Within r2SCAN meta-GGA, B2 InRh is found to have a cell length a of 3.209 Å, a mass density of 10.94 g/cm³, a mean nearest-neighbour distance of 2.779 Å and an average distance from In to its 8 nearest neighbors of 2.779 Å. In the lab, it shows a = 3.2 Å (CsCl type (B2)). CuBSeS (space group P-4, No. 81) (superlattice with a 2 + 2 repeat) was studied in rSCAN, where its volume equals 15.4 Å³ per atom.